crystal, space group, method, result
CaMnP₂O₈, P3̄, r2SCAN+U, magnetization 0.26 T
U₃PaCs₂O₁₂, R3̄m, r2SCAN, magnetization 0.033 T; electron spin polarisation at εF 100 %
CuPtFe₂, Pmmn, r2SCAN, magnetization 1.44 T; electron spin polarisation at εF -47 %
Zr3NbCo8, R3m, r2SCAN, magnetization 0.67 T; electron spin polarisation at εF 32 %